First-principles data

reaction Mo((CH3)3CN)(N(CH3)2)2* → Mo((CH3)3CN)(N(CH3)2)* + N(CH3)2* on Mo/Si-terminated tetragonal MoSi2(110) | r²SCAN+rVV10//rev-vdW-DF2 (remark: the same calculation in rev-vdW-DF2 missed its lab check) | reaction barrier measured from the adsorbed reactant: 0.72 eV